Simulation summary

Formula & Space group & System & Method & Result \\
\hline
InPb & #166 & - & PET-OMat-S (machine-learned potential) & bulk modulus 37 GPa \\
Au$_3$Cu$_2$Ag$_3$ & #115 & +3% (001) biaxial strain & revPBE+D3(BJ) & calculated band-gap energy 0.0 eV \\